crystal	symmetry	case	theory	remark	result
platinum monogermanide	P6_3/mmc	-	DFT (r2SCAN)	-	modulus of rigidity (G) 49 GPa; elastic modulus (E) 135 GPa
LuSb3Se6	P2_1/c	-	r2SCAN+rVV10	-	bulk modulus B_0 35 GPa
Ga4Al12SiAs15	I-43m	(110) surface	DFT (r2SCAN)	on the Ga2Al2SiAs3 side of (110), N next to Al, H to Si	dissociation barrier of adsorbed NH3 (r2SCAN) 0.97 eV; transition-state energy E_TS for dissociative adsorption of NH3 (r²SCAN) -0.59 eV; final-state energy for NH3 dissociation onto adjacent sites (r2SCAN) -1.23 eV
SrHfSb2	R-3m	-	DFT (r2SCAN)	-	density ρ 7.03 g cm⁻³; energy relative to competing phases -31 meV atom⁻¹; crystal binding energy relative to isolated atoms 4.24 eV per atom; electronic DOS g(E_F) 0.16 per eV per atom
KMg4P3 (0001)	R-3m	-	DFT (r2SCAN)	may be polar	surface formation energy 0.7 J m-2
Ca2PtZn2As3	P6_3/mmc	neutral V(Ca)	DFT (r2SCAN)	-	vacancy-induced change in total magnetic moment 0.00 Bohr magnetons
lanthanum monoiodide	P-6m2	face: (0 0 1)	DFT (r2SCAN)	-	area-weighted mean surface energy from the Wulff construction 0.51 J m-2; flatness of the Wulff polyhedron 1.2; elongation of the Wulff polyhedron 1; degree of sphericity of the equilibrium crystal habit 0.94; formation energy at a particle size of 5 nm -1.084 eV per atom; {0001} Wulff area fraction 19 %
Dy15AsO24	R3	-	hybrid DFT (HSE06)	4f levels left out	calculated E_g (direct) 4.45 eV; calculated fundamental gap including spin–orbit effects 4.38 eV